r²SCAN+rVV10 gives an inhibitor layer of aniline (bound by aniline → C6H6N* + H*, opening a bond of the surface) on amorphous Si3N4 with 4.3 F and 4.3 NH per nm² (1.16 nm² cell, 0.9 molecules per nm²) (remark: one patch of a glass that a learned potential made; the slab has a lower form; this layer may not form) a mean N–Si bond distance between adsorbate and surface of 1.71 Å, a mean fragment charge (Bader) for the largest adsorbed piece of a molecule of -0.77 e and a Δμ<sub>z</sub> of the cell relative to the uninhibited surface, with z along the outward normal and positive meaning positive end outward of 0.19 e Å.